fischesserite (AuAg₃Se₂), Se-site As (As_Se) | r2SCAN with HSE06 band edges | N_unpaired (q = 0) 1 | N_unpaired (q = -1) 0.00
rutile GeO₂, Al–F defect pair (Al_Ge–F_O) | HSE06 hybrid DFT | complex binding energy ((Al_Ge–F_O)⁰ formed from Al_Ge¹⁻ + F_O¹⁺, energy released on pairing) 0.69 eV
diamond-cubic Si, interstitial Ge (Geᵢ) diffusion, neutral charge state | RPA+ on r2SCAN's orbitals (remark: r2SCAN's gap at that k-point is only 0.49 eV in one structure, and the RPA is unsure at small gaps) | ΔEm for three-dimensional migration 0.52 eV
rutile SnO2 (P42/mnm), Ti on Sn's site, in the growth that favours it most | r2SCAN with HSE06 band edges | E_f(q = +2, EF = E_VBM) 0.22 eV | E_f(q = +1, EF = E_VBM) 0.01 eV | E_f(q = 0, EF = E_VBM) 0.36 eV